formula, space group, case, functional, remark, result
"aniline adsorbed on TiN(111), with a full layer of O in the places of the next N, and H on one O in three", -, "not dissociated, surface concentration 1.08E14 cm-2", r²SCAN+rVV10, an idealized termination, "shortest H-bond distance r(H···N), surface O-H donor 1.73 Å; largest change in carbon-nitrogen bond length on adsorption 0.023 Å"
"InGaZnO4 (amorphous, quench rate = 270 K/ps)", -, "O atom (bonded to 1 In, 1 Ga and 1 Zn; to 1 In, 1 Ga and 2 Zn without the defect; 3.13 Å from the defect) at interstitial H (charge -1; as a hydroxyl; nearest metals Zn at 2.5 Å, Ga at 2.6 Å, Zn at 2.6 Å, Ga at 2.8 Å and In at 2.8 Å)", HSE06 on r²SCAN geometries, "such values missed their lab check; a learned potential made the glass; it may ionize in a larger cell; metals trap two of the electrons, and in HSE06 such forms are almost never as stable as charge +1", ¹⁷O quadrupole coupling constant (C_Q) 4.64 MHz
an N vacancy in a stack of amorphous HfO2 between TiN(001) electrodes with 5.2 more O per nm², -, "4.3 Å inside the electrode from interface 1, at a site bonded to 6 Ti, 8.6×10¹³ per cm²", r²SCAN, one site in one model; includes another atom's leaving its site, minimum Ti–Ti separation across the vacancy 3.09 Å
Si2N2O, Cmc21, "vacancy of N next to a vacancy of Si, charge 0, spin 1/2, about C1 symmetry, nucleus: Si with 1 O at 1.62 Å and 3 N at 1.72 to 1.74 Å, 4.26 Å from the atom with the most spin", PBEsol on HSE06 geometries, the isotropic part lacks core polarization, isotropic ²⁹Si hyperfine parameter A_iso 2.10 MHz; ²⁹Si anisotropic hyperfine parameter b (with A∥ = a + 2b) -0.15 MHz